PBE run on ordered Hf0.5Zr0.5N [P-6m2], neutral Hf vacancy (V(Hf)), 36-atom supercell, referenced to the pure elements (remark: doubtful: it includes the strain energy of another functional's geometry) finished: formation energy = 3.93 eV